formula; space group; theory; remark; result; expt.
Ba3Ga2ZrO8; P-3m1, trigonal; DFT (r2SCAN); -; "rate of change of the band gap with pressure 43.1 meV/GPa; calculated derivative of the band gap with respect to ln V -4.52 eV; calculated a_V (lowest direct gap) -4.11 eV; modulus of hydrostatic compression 105 GPa"; -
C20H22N4O6S2; P-1, triclinic; r²SCAN+rVV10; -; "rate of change of the band gap with pressure -33.0 meV/GPa; calculated derivative of the band gap with respect to ln V 0.42 eV; calculated a_V (lowest direct gap) 0.38 eV; modulus of hydrostatic compression 12.6 GPa"; -
ScAl3C3; P6_3/mmc, hexagonal; DFT (r2SCAN); -; "rate of change of the band gap with pressure -6.2 meV/GPa; calculated derivative of the band gap with respect to ln V 1.10 eV; calculated a_V (lowest direct gap) 0.19 eV; modulus of hydrostatic compression 176 GPa"; -
MnTaNbO6; P4_2nm, tetragonal; r²SCAN+U; -; "rate of change of the band gap with pressure -27.8 meV/GPa; calculated derivative of the band gap with respect to ln V 5.22 eV; calculated a_V (lowest direct gap) 5.22 eV; d ln μ/d ln V of the magnetic moment μ 0.14; modulus of hydrostatic compression 188 GPa"; -
Sn2H3CPO3Cl2; P-1; r²SCAN+rVV10; -; "rate of change of the band gap with pressure -128 meV/GPa; calculated derivative of the band gap with respect to ln V 2.15 eV; calculated a_V (lowest direct gap) 2.02 eV; modulus of hydrostatic compression 16.8 GPa"; -
potassium nonachlorodimolybdate(III); P6_3/m, hexagonal; r²SCAN+U+rVV10; -; "rate of change of the band gap with pressure -70.1 meV/GPa; calculated derivative of the band gap with respect to ln V 1.13 eV; calculated a_V (lowest direct gap) 1.13 eV; d ln μ/d ln V of the magnetic moment μ 0.12; modulus of hydrostatic compression 16.2 GPa"; -
HgGaCl4; P-1, triclinic; r²SCAN+rVV10; -; "rate of change of the band gap with pressure -42.5 meV/GPa; calculated derivative of the band gap with respect to ln V 0.54 eV; calculated a_V (lowest direct gap) 0.96 eV; modulus of hydrostatic compression 12.7 GPa"; -
Tl2Pt2O7; Fd-3m; DFT (r2SCAN); -; "rate of change of the band gap with pressure 25.2 meV/GPa; calculated derivative of the band gap with respect to ln V -5.00 eV; calculated a_V (lowest direct gap) -5.00 eV; modulus of hydrostatic compression 199 GPa"; -
ZnCrRhO4; Imma; r²SCAN+U; -; "rate of change of the band gap with pressure 10.3 meV/GPa; calculated derivative of the band gap with respect to ln V -2.05 eV; calculated a_V (lowest direct gap) -2.05 eV; d ln μ/d ln V of the magnetic moment μ 0.20; modulus of hydrostatic compression 200 GPa"; -
Nb2Rh2InBi; I-42d, tetragonal; DFT (r2SCAN); -; "rate of change of the band gap with pressure 0.9 meV/GPa; calculated derivative of the band gap with respect to ln V -0.14 eV; calculated a_V (lowest direct gap) -0.14 eV; modulus of hydrostatic compression 157 GPa"; -
InAl2P3; Cc, monoclinic; DFT (r2SCAN); -; "rate of change of the band gap with pressure -18.4 meV/GPa; calculated derivative of the band gap with respect to ln V 1.52 eV; calculated a_V (lowest direct gap) 1.60 eV; modulus of hydrostatic compression 82.7 GPa"; -
Ca2TiO(PO4)2; Cc, monoclinic; DFT (r2SCAN); -; "rate of change of the band gap with pressure -15.1 meV/GPa; calculated derivative of the band gap with respect to ln V 1.54 eV; calculated a_V (lowest direct gap) 1.54 eV; modulus of hydrostatic compression 102 GPa"; -
anhydrite (CaSO4); Cmcm; DFT (r2SCAN); -; "rate of change of the band gap with pressure 77.7 meV/GPa; calculated derivative of the band gap with respect to ln V -5.32 eV; calculated a_V (lowest direct gap) -6.06 eV; modulus of hydrostatic compression 68.5 GPa"; bulk modulus 56 GPa (anhydrite)
Hg2CdSe2S; Cmc2_1, orthorhombic; r²SCAN+rVV10; -; "rate of change of the band gap with pressure 27.4 meV/GPa; calculated derivative of the band gap with respect to ln V -1.53 eV; calculated a_V (lowest direct gap) -1.53 eV; modulus of hydrostatic compression 56.0 GPa"; -
Rb8As2Se; Immm, orthorhombic; r²SCAN+rVV10; -; "rate of change of the band gap with pressure 122 meV/GPa; calculated derivative of the band gap with respect to ln V -1.80 eV; calculated a_V (lowest direct gap) -2.45 eV; modulus of hydrostatic compression 14.7 GPa"; -
La2HfSe5; Pnma, orthorhombic; DFT (r2SCAN); -; "rate of change of the band gap with pressure -6.3 meV/GPa; calculated derivative of the band gap with respect to ln V 0.41 eV; calculated a_V (lowest direct gap) 0.41 eV; modulus of hydrostatic compression 65.8 GPa"; -
TiV2O7; Pa-3, cubic; DFT (r2SCAN); -; "rate of change of the band gap with pressure 24.8 meV/GPa; calculated derivative of the band gap with respect to ln V -1.68 eV; calculated a_V (lowest direct gap) -1.34 eV; modulus of hydrostatic compression 67.9 GPa"; -
dipotassium monofluorophosphate; Pnma, orthorhombic; DFT (r2SCAN); -; "rate of change of the band gap with pressure 127 meV/GPa; calculated derivative of the band gap with respect to ln V -4.11 eV; calculated a_V (lowest direct gap) -4.11 eV; modulus of hydrostatic compression 32.4 GPa"; -
Ca2ScGaSe5; Cmc21; DFT (r2SCAN); -; "rate of change of the band gap with pressure -32.0 meV/GPa; calculated derivative of the band gap with respect to ln V 1.50 eV; modulus of hydrostatic compression 46.9 GPa"; -
Cs2KMn(CN)6; P2_1/c, monoclinic; DFT (r2SCAN); -; "rate of change of the band gap with pressure -23.2 meV/GPa; calculated derivative of the band gap with respect to ln V 0.36 eV; calculated a_V (lowest direct gap) 0.32 eV; d ln μ/d ln V of the magnetic moment μ -0.03; modulus of hydrostatic compression 15.7 GPa"; -
Ca2Bi10O17; P1, triclinic; r²SCAN+rVV10; -; "rate of change of the band gap with pressure -93.7 meV/GPa; calculated derivative of the band gap with respect to ln V 3.56 eV; modulus of hydrostatic compression 38.0 GPa"; -
LaI2F; P6_3/mmc, hexagonal; r²SCAN+rVV10; -; "rate of change of the band gap with pressure -19.9 meV/GPa; calculated derivative of the band gap with respect to ln V 0.44 eV; calculated a_V (lowest direct gap) 0.44 eV; modulus of hydrostatic compression 22.1 GPa"; -
BaSmFe2O5; P4/mmm; r²SCAN+U; "4f levels left out; 4f moments left out"; "rate of change of the band gap with pressure 29.0 meV/GPa; calculated derivative of the band gap with respect to ln V -4.10 eV; calculated a_V (lowest direct gap) -4.56 eV; d ln μ/d ln V of the magnetic moment μ 0.06; modulus of hydrostatic compression 141 GPa"; -
La4Co3MnO12; P-1; r²SCAN+U; -; "rate of change of the band gap with pressure -2.2 meV/GPa; calculated derivative of the band gap with respect to ln V 0.36 eV; d ln μ/d ln V of the magnetic moment μ 0.40; modulus of hydrostatic compression 161 GPa"; -